First-principles data

crystal; space group; system; theory; total magnetic moment per atom [μ_B/atom]
CoPt2Ni; Cmmm; +2% biaxial strain in the (010) plane; DFT-PBE; 0.9